{"formula": "gas-phase dissociation CH2FCN⁻ (much stretched) → CHFCN + H⁻", "case": "parent molecule: fluoroacetonitrile", "xc": "ωB97M-V//ωB97X-D3(BJ)", "remark": "not checked against measurements", "0 K dissociation energy [eV]": 3.14}
{"formula": "gas-phase dissociation GaMe(SH)⁺ → GaMe + SH⁺", "xc": "ωB97M-V//ωB97X-D3(BJ)", "remark": "not checked against measurements", "0 K dissociation energy [eV]": 5.78}
{"formula": "WHF₃⁺ → WHF₂⁺ + F (gas phase)", "xc": "ωB97M-V//ωB97X-D3(BJ)", "remark": "not checked against measurements", "0 K dissociation energy [eV]": 5.14}
{"formula": "the gas-phase dissociation SiMeF2⁻ → SiMeF⁻ + F", "xc": "ωB97M-V//ωB97X-D3(BJ)", "remark": "not checked against measurements", "0 K dissociation energy [eV]": 6.46}
{"formula": "CF₃CH₂OCF₂CHF₂⁺ → CHF₂CF₂OCHCF₃⁺ + H (gas phase)", "case": "parent molecule: 1,1,2,2-tetrafluoroethyl 2,2,2-trifluoroethyl ether", "xc": "ωB97M-V//ωB97X-D3(BJ)", "remark": "not checked against measurements", "0 K dissociation energy [eV]": 1.48}
{"formula": "gas-phase dissociation YH(NHMe)2⁻ → YH(NHMe)⁻ + NHMe", "xc": "ωB97M-V//ωB97X-D3(BJ)", "remark": "not checked against measurements", "0 K dissociation energy [eV]": 3.48}
{"formula": "the gas-phase dissociation Mo(NtBu)Me⁻ → Mo(NtBu)⁻ + CH3", "xc": "ωB97M-V//ωB97X-D3(BJ)", "remark": "not checked against measurements", "0 K dissociation energy [eV]": 3.00}
{"formula": "reaction PtCl(CO)⁺(g) → PtCl(g) + CO⁺(g)", "xc": "ωB97M-V//ωB97X-D3(BJ)", "remark": "not checked against measurements", "0 K dissociation energy [eV]": 6.75}